Simulation summary

stannite-type Cu$_2$ZnSiTe$_4$ by the study of doping limits (r2SCAN+rVV10, against HSE06's band edges) → n-type pinning energy below the CBM 0.70 eV, p-type dopability limit above the valence band edge -0.13 eV, larger of the n-type and p-type doping limits 0.70 eV